Calculated properties

InAl3As4 [P-43m], Na on Al's site, an ordered alloy, in the growth that favours it most, with chemical potentials relative to the elements of -0.92 eV for Na and -1.14 eV for Al; r2SCAN with HSE06 band edges + a polaron self-interaction correction (remark: not converged with the cell's size; not checked against measurements); defect formation energy ΔHD,q (q = -1, EF = EV) 2.98 eV
clean W(110) surface, surface W atom (bonded to 10 W, and to Ti of the adsorbate; level with the adsorbate-free surface's top heavy atom) beside the adsorbed product of the step TiCl4 → TiCl3* + Cl*, coverage 0.88 per nm²; RPBE ΔSCF on r2SCAN+rVV10 geometries (remark: its lab check passed, but had no case like this; the product may have lower forms); W 4f7/2 core-level binding energy relative to EF (calibrated against one experimental peak) 30.95 eV; W 4f7/2 relative binding energy (substrate line set to zero) -0.44 eV
hexagonal La2O3, nearest-neighbor O_i–Zr_La pair, charge +2, spin 1/2, about C1 symmetry, nucleus: O with 4 La at 2.36 to 2.45 Å, 3.78 Å from the atom with the most spin; DD-PBE0 on HSE06 geometries; isotropic part of the ¹⁷O hyperfine tensor -3.50 MHz; anisotropic part b of the ¹⁷O hyperfine interaction (A∥ = a_iso + 2b) -3.87 MHz; ¹⁷O CQ -0.48 MHz; local spin population from Voronoi analysis 0.022 electrons
4-atom cluster of rhenium on an α-cristobalite SiO2(101) slab terminated with 4.9 single silanols nm⁻², unreacted with the surface; HSE06+D3(BJ)//r2SCAN+rVV10 (remark: the same calculation in r2SCAN+rVV10 missed its lab check; may include a change of the surface itself; rests on an intact structure that is metastable against reacting with the surface; the flat form isn't level); E(heaped or upright) − E(flat-lying) -0.30 eV
gaseous CClI, name: chloroiodomethylene; binary-encounter-Bethe (BEB) theory on G0W0 levels//ωB97X-D3(BJ) (remark: not checked against measurements); E(σ_max) for electron-impact ionization 62 eV
ordered Hf0.5Zr0.5O2 [Pc], nearest-neighbor O_i–W_Hf pair, polar orthorhombic phase, Hf and Zr in alternate (001) planes, charge -1, spin 1/2, about C1 symmetry, nucleus: O with 1 W at 2.10 Å, 2 Zr at 2.22 to 2.38 Å and 1 Hf at 2.31 Å, 2.1 Å from the atom with the most spin; r2SCAN on HSE06 geometries (remark: the sign means little, as η is near 1); ¹⁷O CQ 1.53 MHz
hydroxylated α-Al2O3(0001) surface bearing 15.3 bridging OH per nm², reaction O-H* + B(OiPr)3 → O-B(OiPr)2* + iPrOH (first ligand exchange), 1.37 nm² cell; rev-vdW-DF2//r2SCAN+rVV10 (remark: r2SCAN+rVV10 missed its lab check on barriers; a higher saddle may lie on the way; a lower path may exist); barrier height ΔE‡ referenced to the adsorbed reactant state 1.37 eV; energy of the transition state with respect to the infinitely separated reactants 0.52 eV; back-reaction barrier from the surface-bound products 1.29 eV; overall activation energy (maximum energy increase from any state to any later state, including desorption) 1.37 eV
product complex of the gas-phase protolysis Sc(acac)3 + HI → Sc(acac)2I + Hacac, singlet; Hacac: acetylacetone (enol), acac: acetylacetonate; ωB97X-D3(BJ); S − S(separated reactants) at 298 K and 1 bar -148.5 J/(mol K); Σq_Hirshfeld (atoms of reactant 1) 0.21 e
amorphous oxide with a metal composition of In:Ga:Zn = 2:3:1, O atom (neighbours Ga at 1.89 Å (which has 5 O), In at 2.12 Å (5 O), In at 2.34 Å (6 O), In at 2.42 Å (4 O); 2.52 Å from the defect) at an O vacancy (charge 0; the missing O was bonded to 2 In, 1 Ga and 1 Zn; nearest metals In at 1.9 Å, Ga at 2.2 Å, Zn at 2.4 Å, In at 2.8 Å and Ga at 3.5 Å), 1 eV broadening, energy scale calibrated to ZnO's measured peak; LAK with a full core hole on r2SCAN geometries (remark: not checked against measurements; a learned potential made the glass); σ_peak (O K-edge absorption, 1st of 4 peaks) 0.97 Mb; O K-edge absorption cross section at the 2nd of 4 peaks 0.91 Mb; σ_peak (O K-edge XAS, peak 3 of 4) 0.59 Mb; σ_abs at the 4th of 4 O K-edge maxima 0.41 Mb
bare Cu(110) surface, ordered monolayer of the thiol C18H38S (R-SH → RS* + ½ H2, R = octadecyl), 4.46 molecules per nm², 2 per cell; optB88-vdW on rev-vdW-DF2 geometries (remark: not checked against measurements; without the metal adatoms that real thiolates bind; a thicker slab binds a little more weakly); monolayer formation energy per molecule from the uncoated substrate and the vapor (negative values favorable) -3.57 eV
amorphous ZrO2 with one added Co atom, mean over cells' lowest sites; HSE06 on r2SCAN geometries (remark: not checked against measurements; a learned potential made the glass); ε(3+/2+) − Ev 1.32 eV; ε(2+/+) − Ev 3.91 eV
monoclinic HfO2, nearest-neighbor Nb_Hf–C_O pair, charge -2, spin 1/2, on the O site with 4 Hf at a mean 2.20 Å, about C1 symmetry, nucleus: Hf with 6 O at 2.08 to 2.29 Å and 1 C at 2.17 Å, 3.88 Å from the atom with the most spin; r2SCAN on HSE06 geometries (remark: hardly checked against measurements for such a metal; the isotropic part lacks core polarization); ¹⁷⁷Hf isotropic hyperfine parameter a_iso 10.3 MHz; ¹⁷⁷Hf dipolar HFC A_dip (A∥ = A_iso + 2A_dip) 0.65 MHz